Computed values

wurtzite MgSe in P6_3mc | DFT (LDA) | calculated E_g^dir 2.542 eV [experimental value: MgSe (zinc blende, F-43m): band gap 4.05 eV (300 K)]
α-MgH2, +2.25% shear strain between [001] and [100] | DFT (PBEsol) | bulk elastic modulus 52 GPa [experimental value: unstrained MgH2 (TiO2 type, P42/mnm): bulk modulus 45 GPa]
face-centered cubic Ag, -0.75% biaxial strain in the (001) plane | CHGNet 0.3.0 (machine-learned potential) | total energy per atom referenced to zero strain 0.240 meV atom⁻¹ | avg. in-plane stress (+ = tension) -0.295 GPa
C15 Be2Ta | DFT (r2SCAN) | bulk resistivity at room temperature 29.4 μΩ-cm
ZnCa2N2 in I4/mmm | DFT (PBEsol) | minimum optical phonon frequency ω_min at the Γ point (imaginary modes negative) 160.9 cm^-1 | average κ_L at room temperature 11.36 W m⁻¹ K⁻¹ | lattice contribution to the thermal conductivity normal to the c axis at room temperature 9.962 W m⁻¹ K⁻¹ | phonon thermal conductivity along the c-axis at room temperature 14.16 W m⁻¹ K⁻¹ | κ_l,avg (300 K, no isotope scattering) 12.11 W m⁻¹ K⁻¹
delta-TiH2 in Fm-3m, at 1.5 GPa | DFT (PBEsol) (remark: without LO-TO splitting) | top zone-centre optical mode 1325 cm^-1
HfTiCAs in P4/mmm | DFT (LDA) | heat of formation -0.39 eV per atom
B2NP in Pmc21 | DFT (PBE) | heat of formation -0.38 eV per atom
ZnCdS2 in P-4m2 | DFT (LDA) | conduction-band effective mass 0.14 mₑ
MgZn3F8 in Immm | DFT (PBEsol) | cell volume per atom 11.5 A^3/atom
cubic CdTe | DFT (LDA) | calculated E_g^dir 0.641 eV [experimental value: band gap 1.49 eV (300 K)]
Li2CN2 in I4/mmm, +1.8% shear strain between [100] and [001] | DFT (PBEsol) | average nearest-neighbor distance ⟨d_NN⟩ 1.563 Å | d_min(N–first shell) 1.235 Å | maximum distance from N to its first-shell neighbors 1.235 Å
MoZrN2 in P4/nmm | SevenNet-0 (machine-learned potential) | heat of formation -0.94 eV per atom
wurtzite CdSe in P6_3mc, at 3 GPa | WC | conduction-band effective mass 0.06 mₑ [experimental value: CdSe (P63mc) at ambient pressure: electron mass 0.13 m_e (at Γ)]
B6P in R-3m, +1.2% biaxial strain in the (0001) plane | PET-OMat-S (machine-learned potential) | average κ_L at room temperature 160.6 W m⁻¹ K⁻¹ | lattice contribution to the thermal conductivity normal to the c axis at room temperature 166.9 W m⁻¹ K⁻¹ | phonon thermal conductivity along the c-axis at room temperature 148.0 W m⁻¹ K⁻¹ | κ_l,avg (300 K, no isotope scattering) 179.8 W m⁻¹ K⁻¹ [experimental value: unstrained B6P (R-3m): thermal conductivity 0.38 W/(cm K) (polycrystal, 298 K, impure oligocrystalline sample); unstrained B6P (rhombohedral, R-3m): thermal conductivity 0.38 W/(cm K); unstrained B6P (boron carbide type, R-3m): thermal conductivity 38 W/(m K) (polycrystal, 300 K)]
rock-salt BaS in Fm-3m, at 2 GPa | DFT (PBE) | calculated energy gap 2.17 eV [experimental value: BaS (rock salt, Fm-3m) at ambient pressure: band gap 3.78 eV (indirect)]